[HSE12] Sc₃Rh₄Cu(101̄0) surface in R3̄m, 3.8 Å film: work function Φ = 3.66 eV
[r2SCAN+SOC] Ti₅Pt₃ in P6₃/mcm: DOS within ~0.4 eV of EF = 0.940 states/eV per atom
[GGA-PBEsol] W₃Cr in Fm3̄m, Ni_Cr, 1 in 8 (remark: doubtful): ΔE_sub = 0.77 eV
[MACE-MPA-0 (machine-learned potential)] LaAgOSe(100) surface in P4/nmm, 8.2 Å film: surface energy σ = 0.79 J/m^2
[HSE] CaCo₄In₆(001) surface in I4̄2m, 4.8 Å film (remark: doubtful: it includes the strain energy of another functional's geometry): surface energy σ = 1.00 J/m^2
[GGA-PBEsol] Sc₃CP in Cmcm (remark: doubtful: the average over energy may be far from the value at the Fermi level itself, and can even change the other way): DOS within ~0.4 eV of EF = 0.746 states/eV per atom
[HISS] Nb₂PdSi₂(100) surface in P4/mbm, 12.8 Å film: DOS within ~0.2 eV of EF = 0.403 states/eV per atom
[GGA-PBEsol] Y3Ag2Al7 in C2/m, Sn substituting for Al (6-fold site), 1 in 21: ΔE_sub = 0.23 eV
[GGA-PBEsol] Sr₂Ag₃In₆(101̄0) surface in P6̄2m, 21.9 Å film (remark: doubtful): DOS within ~0.2 eV of EF = 0.388 states/eV per atom
[LDA] Cr₂Rh₃Pt₄(001) surface in C2/m, 7.6 Å film (remark: not the ground state): work function Φ = 4.81 eV
[r2SCAN+D3(BJ)-ATM] Al₆P₅Sb in C2, neutral V_Al (site 3 of 3), 36-atom cell, from the pure elements: defect formation energy = 5.33 eV
[r²SCAN] ScZrIn in P63/mmc, (10-10) surface, 13.0 Å film (remark: doubtful: the cells may differ in a second way, such as a distortion that only some of them made, so their differences needn't come from the stated change): DOS within ~0.2 eV of EF = 1.300 states/eV per atom